DFT results

Pb7Pd5 (space group I4mm), at the lattice parameters of Pd5Sn7 by DFT (r2SCAN) -> density of states within about 0.4 eV of the Fermi energy 0.404 states/eV per atom
magnesium acetylide (MgC2) (space group P42/mnm) by DFT (LDA) -> calculated Eg (direct) 2.651 eV